DFT results

Within B3LYP-D4/C-PCM with 12 explicit outer waters, [Co(C₁₀H₁₂N₂O₈)(OH)]³⁻(aq) (octahedral, quartet, ligand bound by 2 amine N and 3 carboxyl O; ligand, in any protonation state: ethylenediaminetetraacetate) is found to have a mean Co–O_carboxyl distance of 2.158 Å, a mean Co–N_amine distance of 2.216 Å, a ⟨r(Co–OOH)⟩ of 2.004 Å, a nHB donated to outer-shell waters of 0.00 and a H-bond count with outer waters (solute as acceptor) of 13.